orthorhombic Mg3Se2Te2Zn in Cmmm, #65 / DFT (r2SCAN) / ΔH_mix relative to Mg3ZnTe4 (Cmmm) and Mg3ZnSe4 (Cmmm): 36.21 meV atom⁻¹